Simulation summary

ScAg3 (Pm-3n) was studied in r²SCAN, where its electric field gradient V_zz at Sc equals 0.00 ×10²¹ V/m², its electric field gradient V_zz at Ag equals -6.77 ×10²¹ V/m² and its EFG asymmetry parameter η at the Ag site equals 0.00.
Rb2PtI5 (Cmmm) was studied in r²SCAN+rVV10, where its electric field gradient V_zz at Rb equals 2.66 ×10²¹ V/m², its EFG asymmetry parameter η at the Rb site equals 0.28, its size of the Rb NMR quadrupolar coupling C_Q equals 8.60 MHz and its highest pure quadrupole resonance frequency of rubidium equals 4.36 MHz.